DFT results

1. defect chalcopyrite HgGa2Se4 (I-4): r²SCAN0 lattice constant a 5.783 Å, lattice constant c 10.808 Å [experiment: a = 5.715, c = 10.78 Å (defect chalcopyrite, 298 K)]